Computed values

amorphous In-Zn oxide (In:Zn = 1:3), O atom (neighbours Zn at 1.99 Å (which has 4 O), In at 2.06 Å (4 O), In at 2.18 Å (5 O), In at 2.44 Å (5 O); 2.7 Å from the defect) at an O vacancy (charge 0; the missing O was bonded to 2 In and 1 Zn; nearest metals Zn at 1.6 Å, In at 1.9 Å, In at 2.3 Å, Zn at 2.7 Å and Zn at 3.1 Å), 1 eV broadening, energy scale calibrated to ZnO's measured peak
functional: r²SCAN with half a core hole
remark: such values missed their lab check; a learned potential made the glass; it may ionize in a larger cell
onset of the O K-edge absorption (where the cross-section reaches 0.25 Mb): 530.92 eV
centroid of the O K-edge absorption (over 528 to 548 eV): 538.18 eV
peak energy of the O K-edge absorption (1st of 2 peaks): 532.8 eV
peak energy of the O K-edge absorption (2nd of 2 peaks): 536.4 eV

amorphous-phase InGaZnO4, O atom (neighbours Ga at 2.03 Å (which has 6 O), In at 2.12 Å (5 O), In at 2.18 Å (6 O), In at 2.50 Å (6 O)), defect-free, quenched sample 4, 1 eV broadening, energy scale calibrated to ZnO's measured peak
functional: r²SCAN with half a core hole
remark: such values missed their lab check; a learned potential made the glass
onset of the O K-edge absorption (where the cross-section reaches 0.25 Mb): 531.50 eV
centroid of the O K-edge absorption (over 528 to 548 eV): 538.55 eV
peak energy of the O K-edge absorption (1st of 4 peaks): 533.2 eV
peak energy of the O K-edge absorption (2nd of 4 peaks): 534.6 eV
peak energy of the O K-edge absorption (3rd of 4 peaks): 539.9 eV
peak energy of the O K-edge absorption (4th of 4 peaks): 546.9 eV

amorphous indium gallium oxide with an atomic In:Ga ratio of 1:1, O atom (neighbours Ga at 1.83 Å (which has 5 O), In at 2.05 Å (5 O), In at 2.12 Å (5 O)), defect-free, quenched sample 4, 1 eV broadening, energy scale calibrated to ZnO's measured peak
functional: r²SCAN with a full core hole
remark: such values missed their lab check; a learned potential made the glass
onset of the O K-edge absorption (where the cross-section reaches 0.25 Mb): 532.06 eV
centroid of the O K-edge absorption (over 528 to 548 eV): 538.51 eV
peak energy of the O K-edge absorption (1st of 2 peaks): 534.2 eV
peak energy of the O K-edge absorption (2nd of 2 peaks): 537.7 eV

amorphous oxide with a metal composition of In:Ga:Zn = 5:1:6, mean spectrum of 8 random O atoms, defect-free, quenched sample 3, 1 eV broadening, energy scale calibrated to ZnO's measured peak
functional: r²SCAN with half a core hole
remark: such values missed their lab check; a learned potential made the glass
onset of the O K-edge absorption (where the cross-section reaches 0.25 Mb): 531.61 eV
centroid of the O K-edge absorption (over 528 to 548 eV): 538.64 eV
peak energy of the O K-edge absorption (the only peak): 535.9 eV

amorphous oxide with a metal composition of In:Ga:Zn = 1:3:6, O atom (neighbours Ga at 1.84 Å (which has 4 O), Ga at 1.87 Å (5 O), Zn at 1.92 Å (4 O)), defect-free, quenched sample 4, 1 eV broadening, energy scale calibrated to ZnO's measured peak
functional: r²SCAN with half a core hole
remark: such values missed their lab check; a learned potential made the glass
onset of the O K-edge absorption (where the cross-section reaches 0.25 Mb): 532.68 eV
centroid of the O K-edge absorption (over 528 to 548 eV): 539.15 eV
peak energy of the O K-edge absorption (the only peak): 537.8 eV

amorphous oxide with a metal composition of In:Ga:Zn = 2:1:1, O atom (neighbours Ga at 1.82 Å (which has 4 O), Zn at 1.88 Å (4 O), Zn at 2.01 Å (4 O), Ga at 2.22 Å (5 O); 3.53 Å from the defect) at an O vacancy (charge +2; the missing O was bonded to 2 In and 2 Zn; nearest metals Zn at 1.8 Å, Zn at 2.1 Å, In at 2.3 Å, In at 2.7 Å and Ga at 3.3 Å), 1 eV broadening, energy scale calibrated to ZnO's measured peak
functional: r²SCAN with half a core hole
remark: such values missed their lab check; a learned potential made the glass; includes a lasting rearrangement of the glass
onset of the O K-edge absorption (where the cross-section reaches 0.25 Mb): 532.92 eV
centroid of the O K-edge absorption (over 528 to 548 eV): 539.28 eV
peak energy of the O K-edge absorption (1st of 3 peaks): 535.6 eV
peak energy of the O K-edge absorption (2nd of 3 peaks): 537.4 eV
peak energy of the O K-edge absorption (3rd of 3 peaks): 544.3 eV

amorphous In-Ga-Zn oxide (In:Ga:Zn = 2:1:2), O atom (neighbours Zn at 1.96 Å (which has 4 O), In at 2.15 Å (5 O), In at 2.16 Å (6 O), In at 2.25 Å (6 O)), defect-free, quenched sample 4, 1 eV broadening, energy scale calibrated to ZnO's measured peak
functional: LAK with a full core hole on r²SCAN geometries
remark: such values missed their lab check; a learned potential made the glass
onset of the O K-edge absorption (where the cross-section reaches 0.25 Mb): 531.59 eV
centroid of the O K-edge absorption (over 528 to 548 eV): 538.35 eV
peak energy of the O K-edge absorption (1st of 3 peaks): 533.9 eV
peak energy of the O K-edge absorption (2nd of 3 peaks): 538.4 eV
peak energy of the O K-edge absorption (3rd of 3 peaks): 544.7 eV

amorphous-phase Ga2O3, O atom (neighbours Ga at 1.91 Å (which has 4 O), Ga at 1.91 Å (4 O), Ga at 1.99 Å (5 O), Ga at 2.23 Å (5 O)), defect-free, quenched sample 3, 1 eV broadening, energy scale calibrated to ZnO's measured peak
functional: r²SCAN with a full core hole
remark: such values missed their lab check; a learned potential made the glass
onset of the O K-edge absorption (where the cross-section reaches 0.25 Mb): 533.25 eV
centroid of the O K-edge absorption (over 528 to 548 eV): 538.98 eV
peak energy of the O K-edge absorption (1st of 3 peaks): 534.6 eV
peak energy of the O K-edge absorption (2nd of 3 peaks): 538.0 eV
peak energy of the O K-edge absorption (3rd of 3 peaks): 543.8 eV

amorphous indium zinc oxide with an atomic In:Zn ratio of 1:1, O atom (neighbours Zn at 1.93 Å (which has 5 O), In at 2.12 Å (6 O), In at 2.15 Å (6 O), In at 2.27 Å (6 O)), defect-free, quenched sample 3, 1 eV broadening, energy scale calibrated to ZnO's measured peak
functional: r²SCAN with a full core hole
remark: such values missed their lab check; a learned potential made the glass
onset of the O K-edge absorption (where the cross-section reaches 0.25 Mb): 532.01 eV
centroid of the O K-edge absorption (over 528 to 548 eV): 538.47 eV
peak energy of the O K-edge absorption (1st of 3 peaks): 533.6 eV
peak energy of the O K-edge absorption (2nd of 3 peaks): 537.6 eV
peak energy of the O K-edge absorption (3rd of 3 peaks): 541.4 eV

amorphous oxide with a metal composition of In:Ga:Zn = 3:1:1, O atom (neighbours Zn at 1.95 Å (which has 4 O), Zn at 1.96 Å (4 O), Zn at 2.05 Å (4 O), In at 2.23 Å (6 O); 2.9 Å from the defect) at an O vacancy (charge +2; the missing O was bonded to 2 In and 2 Zn; nearest metals In at 2.0 Å, Zn at 2.3 Å, Zn at 2.3 Å, In at 3.0 Å and Zn at 3.4 Å), 1 eV broadening, energy scale calibrated to ZnO's measured peak
functional: r²SCAN with half a core hole
remark: such values missed their lab check; a learned potential made the glass; includes a lasting rearrangement of the glass
onset of the O K-edge absorption (where the cross-section reaches 0.25 Mb): 532.09 eV
centroid of the O K-edge absorption (over 528 to 548 eV): 538.68 eV
peak energy of the O K-edge absorption (1st of 4 peaks): 534.7 eV
peak energy of the O K-edge absorption (2nd of 4 peaks): 538.0 eV
peak energy of the O K-edge absorption (3rd of 4 peaks): 541.1 eV
peak energy of the O K-edge absorption (4th of 4 peaks): 544.1 eV

amorphous oxide with a metal composition of In:Ga:Zn = 3:1:2, O atom (neighbours Ga at 1.82 Å (which has 4 O), In at 2.11 Å (5 O), Zn at 2.18 Å (4 O), In at 2.22 Å (6 O); 1.58 Å from the defect) at an O vacancy (charge +2; the missing O was bonded to 1 In, 2 Ga and 1 Zn; nearest metals Zn at 2.0 Å, In at 2.1 Å, Ga at 2.2 Å, Ga at 2.3 Å and In at 3.7 Å), 1 eV broadening, energy scale calibrated to ZnO's measured peak
functional: r²SCAN with half a core hole
remark: such values missed their lab check; a learned potential made the glass; includes a lasting rearrangement of the glass
onset of the O K-edge absorption (where the cross-section reaches 0.25 Mb): 531.82 eV
centroid of the O K-edge absorption (over 528 to 548 eV): 539.06 eV
peak energy of the O K-edge absorption (1st of 2 peaks): 534.3 eV
peak energy of the O K-edge absorption (2nd of 2 peaks): 540.1 eV

amorphous In2O3, O atom (neighbours In at 2.02 Å (which has 5 O), In at 2.03 Å (6 O), In at 2.06 Å (5 O)), defect-free, quenched sample 2, 1 eV broadening, energy scale calibrated to ZnO's measured peak
functional: r²SCAN with a full core hole
remark: such values missed their lab check; a learned potential made the glass
onset of the O K-edge absorption (where the cross-section reaches 0.25 Mb): 531.46 eV
centroid of the O K-edge absorption (over 528 to 548 eV): 538.60 eV
peak energy of the O K-edge absorption (1st of 3 peaks): 533.0 eV
peak energy of the O K-edge absorption (2nd of 3 peaks): 539.7 eV
peak energy of the O K-edge absorption (3rd of 3 peaks): 545.4 eV

amorphous In-Ga-Zn oxide (In:Ga:Zn = 1:1:2), O atom (of a hydroxyl; neighbours Zn at 2.13 Å (which has 4 O), In at 2.17 Å (5 O), In at 2.39 Å (5 O); H at 1.018 Å; 1.02 Å from the defect) at interstitial H (charge +1; as a hydroxyl; nearest metals In at 2.5 Å, Zn at 2.5 Å, In at 2.7 Å, In at 2.7 Å and Zn at 2.7 Å), 1 eV broadening, energy scale calibrated to ZnO's measured peak
functional: LAK with a full core hole on r²SCAN geometries
remark: such values missed their lab check; a learned potential made the glass
onset of the O K-edge absorption (where the cross-section reaches 0.25 Mb): 533.16 eV
centroid of the O K-edge absorption (over 528 to 548 eV): 539.12 eV
peak energy of the O K-edge absorption (1st of 3 peaks): 534.6 eV
peak energy of the O K-edge absorption (2nd of 3 peaks): 539.3 eV
peak energy of the O K-edge absorption (3rd of 3 peaks): 546.2 eV

amorphous In-Ga-Zn oxide (In:Ga:Zn = 2:2:1), O atom (neighbours Ga at 1.82 Å (which has 4 O), Zn at 2.04 Å (5 O), In at 2.20 Å (6 O)), defect-free, quenched sample 1, 1 eV broadening, energy scale calibrated to ZnO's measured peak
functional: LAK with a full core hole on r²SCAN geometries
remark: such values missed their lab check; a learned potential made the glass
onset of the O K-edge absorption (where the cross-section reaches 0.25 Mb): 532.06 eV
centroid of the O K-edge absorption (over 528 to 548 eV): 538.19 eV
peak energy of the O K-edge absorption (1st of 3 peaks): 533.9 eV
peak energy of the O K-edge absorption (2nd of 3 peaks): 535.9 eV
peak energy of the O K-edge absorption (3rd of 3 peaks): 544.0 eV

amorphous indium gallium oxide with an atomic In:Ga ratio of 3:1, O atom (neighbours In at 2.07 Å (which has 6 O), In at 2.23 Å (6 O), In at 2.34 Å (6 O), In at 2.60 Å (6 O)), defect-free, quenched sample 2, 1 eV broadening, energy scale calibrated to ZnO's measured peak
functional: r²SCAN with half a core hole
remark: such values missed their lab check; a learned potential made the glass
onset of the O K-edge absorption (where the cross-section reaches 0.25 Mb): 530.57 eV
centroid of the O K-edge absorption (over 528 to 548 eV): 537.82 eV
peak energy of the O K-edge absorption (1st of 2 peaks): 532.6 eV
peak energy of the O K-edge absorption (2nd of 2 peaks): 538.2 eV

amorphous oxide with a metal composition of In:Ga:Zn = 4:1:1, O atom (neighbours In at 2.05 Å (which has 5 O), In at 2.08 Å (6 O), In at 2.11 Å (6 O)), defect-free, quenched sample 3, 1 eV broadening, energy scale calibrated to ZnO's measured peak
functional: r²SCAN with a full core hole
remark: such values missed their lab check; a learned potential made the glass
onset of the O K-edge absorption (where the cross-section reaches 0.25 Mb): 531.45 eV
centroid of the O K-edge absorption (over 528 to 548 eV): 538.19 eV
peak energy of the O K-edge absorption (1st of 2 peaks): 533.2 eV
peak energy of the O K-edge absorption (2nd of 2 peaks): 537.0 eV